We ran r²SCAN on famatinite-type In3GaAs4 (under uniaxial strain of -1.5% in the [001] direction) and found that its mean transverse normal strain is 0.521 %.
When ScPdSn in P-62m (-1% uniaxial strain along [0001]) is calculated with r²SCAN, the mean transverse normal strain is 0.331 %.
We ran r²SCAN on HfZr4CN4 in R3m, rhombohedral (under uniaxial strain of +1% in the [1-100] direction) and found that its mean transverse normal strain is -0.257 %.
When HfNiGa in P-62m, hexagonal (under uniaxial strain of +3% in the [0001] direction) is calculated with r²SCAN, the mean transverse normal strain is -1.180 %.
We ran HSE06 on CaAgTeF in P4/nmm, tetragonal (under uniaxial strain of +1% in the [001] direction) and found that its mean transverse normal strain is -0.297 %.
We ran HSE06 on K4Na2SbBi in P-6m2, hexagonal (under uniaxial strain of -3.6% in the [1-100] direction) and found that its mean transverse normal strain is 0.868 %.
We ran r²SCAN on CoNi2InSb in P-6m2, hexagonal (under uniaxial strain of +0.75% in the [1-100] direction) and found that its mean transverse normal strain is -0.267 %.
When hexagonal lanthanum oxysulfide in P-3m1, trigonal (under uniaxial strain of -3% in the [1-100] direction) is calculated with r²SCAN, the mean transverse normal strain is 0.979 %.
We ran r²SCAN on Ta2W3 in R-3m, rhombohedral (under uniaxial strain of -4.5% in the [0001] direction) and found that its mean transverse normal strain is 1.546 %.
We ran r²SCAN on Y3PdIn5 in P-62m (+0.75% uniaxial strain along [1-100]) and found that its mean transverse normal strain is -0.207 %.
We ran r²SCAN on BaLaTi2N5 in P4/mmm, tetragonal (under uniaxial strain of +0.5% in the [001] direction) and found that its mean transverse normal strain is -0.116 %.
When PuF3 (plutonium trifluoride) in P63/mmc, hexagonal (under uniaxial strain of +1.6% in the [11-20] direction) is calculated with PBEsol, the mean transverse normal strain is -0.498 %.